Simulation summary

| Compound | Case | Method | Remark | Peak electron-impact TICS [Å²] | Electron energy at the ionization cross section maximum [eV] |
|---|---|---|---|---|---|
| gaseous InMe2(NEtMe) | name: (ethylmethylamido)dimethylindium | binary-encounter-Bethe (BEB) theory on Hartree-Fock orbitals with an ωB97M-V threshold | not checked against measurements | 20.9 | 75 |